DFT results

DFT-HSE06 run on 4H-SiC, substitutional Cl impurity at the C site paired with a substitutional Ti impurity at the Si site (Cl_{C}–Ti_{Si}), 4H polytype, charge 0, spin 1/2, on the quasi-cubic site of C and the quasi-cubic site of Si, about Cs symmetry, nucleus: Cl with 2 Si at 2.22 to 2.24 Å and 1 Ti at 2.41 Å, part of the defect, 2.41 Å from the atom with the most spin (remark: the ground state is unsure; the isotropic part lacks core polarization; in a test radical the isotropic part was over 25% off the all-electron value) finished: ³⁵Cl A-tensor eigenvalue with the smallest absolute value = -4.65 MHz, chlorine-35 hyperfine interaction principal value of second-largest magnitude = -4.79 MHz, ³⁵Cl A-tensor eigenvalue with the largest absolute value = -6.81 MHz